DFT results

## clean 2×1-reconstructed Si(001) surface, band of the antisymmetric Si-C stretch of C bonded to four Si (mixed with the motion of the slab's own bonds; twist of SiH2 bonded to C and Si; one mode per cell) at the reacting site after the step Si2H6(g) → Si2H5* + H* (at the two atoms of one dimer (bare Si and bare C)), in-plane cell area of 2.4 nm²
DFT (PBEsol) results
remark: not checked against measurements; the product may have lower forms; less sure, as it couples to atoms that were held
I_IR per cell (E ⊥ surface): 0.0 km/mol

## α-cristobalite SiO2(101) with 4.9 single silanols per nm², band of the O-H stretch of OH bonded to Si (4 modes per cell), 1.6 nm² cell
DFT (PBEsol) results
remark: not checked against measurements
I_IR per cell (E ⊥ surface): 4.5 km/mol

## dimerized Ge(100)-(2×1) slab with one Ge–OH and one Ge–H bond per dimer (all Ge–OH on the same side of the row), band of the Ge-O stretch of O bonded to Ge and Hf (mixed with the Hf-O stretch of O bonded to Ge and Hf; one mode per cell) at the reacting site after the step O-H* + HfCl4 → O-HfCl3* + HCl, in-plane cell area of 1.3 nm²
DFT (PBEsol) results
remark: not checked against measurements; the product may have lower forms; rough, from few k-points
IR intensity per cell summed over both in-plane directions: 25 km/mol

## bare β-Si3N4(0001), band of the skeletal bend at N bonded to two C and Hf (mixed with the skeletal bend at Hf bonded to four N and Si; one mode per cell) at the reacting site after the step Hf(NEtMe)4 → Hf(NEtMe)3* + NEtMe*, 1.5 nm² cell
r2SCAN+rVV10 results
remark: not checked against measurements; the product may have lower forms
I_IR per cell (E ⊥ surface): 0.2 km/mol

## hydroxylated α-Al2O3(0001) (15.3 bridging OH/nm²), band of the O-H stretch of hydrogen-bonded OH bonded to two Al and Mo (the lower in wavenumber of 2 such; one mode per cell) at the reacting site after the step O-H* + MoOCl4 → O-MoOCl3* + HCl, in-plane cell area of 1.4 nm²
rev-vdW-DF2 results
remark: not checked against measurements; the product may have lower forms
I_IR per cell (E ⊥ surface): 3.5 km/mol

## hydroxylated monoclinic HfO2(-111), with 2.3 terminal OH, 2.3 bridging OH and 2.3 H2O per nm², band of the bend of OH bonded to two Hf (the higher in wavenumber of 2 such; 3 modes per cell), 1.3 nm² cell
DFT (PBEsol) results
remark: not checked against measurements
I_IR per cell (E ⊥ surface): 7.7 km/mol

## OH/H2O-terminated AlN(0001) (3:1 ratio, all surface Al atoms capped), band of the O-H stretch of hydrogen-bonded OH bonded to Al (one mode per cell), in-plane cell area of 1.0 nm²
rev-vdW-DF2 results
remark: not checked against measurements; the slab has an unscreened polarization field
I_IR per cell (E ⊥ surface): 8.9 km/mol